First-principles data

DFT-r2SCAN gives Ag on Ta's site in amorphous TaC (mean over sites) (remark: not checked against measurements; a learned potential made the glass; some hops differ from the host atom's; only 2 sites gave a value; sites were chosen for an easy hop of the host's atom) a vacancy binding energy, E_b, with a neighbouring Ta vacancy (positive if attractive) of 0.05 eV.
PBEsol on r2SCAN geometries gives Sn substituting for Ta in amorphous Ni₅₀Ta₅₀ (sample mean, one value per site) (remark: not checked against measurements; a learned potential made the glass; only 2 sites gave a value; sites were chosen for an easy hop of the host's atom) a vacancy binding energy, E_b, with a neighbouring Ta vacancy (positive if attractive) of 0.58 eV and an energy barrier for hopping into an adjacent Ta vacancy of 0.21 eV.